1. Sr5Zn2In (I4/mcm, No. 140): r2SCAN heat of formation -0.27 eV per atom
2. C14H18CuMo4N10O13 (P-1, No. 2): r2SCAN+rVV10 heat of formation -0.60 eV per atom
3. Ti2VSi2 (P4/mbm): r2SCAN heat of formation -0.74 eV per atom
4. Gd(SH)2Cl (P21/m, No. 11): r2SCAN+rVV10 heat of formation -1.36 eV per atom
5. Rb3SbO4 (I-42m, No. 121): r2SCAN+rVV10 heat of formation -1.68 eV per atom
6. Th8Al4H11 (P-42m, No. 111): r2SCAN heat of formation -0.49 eV per atom
7. Sr5PdAu2 (I4/mcm, No. 140): r2SCAN heat of formation -0.57 eV per atom
8. Nd6PuO12 (R-3, No. 148): r2SCAN heat of formation -3.52 eV per atom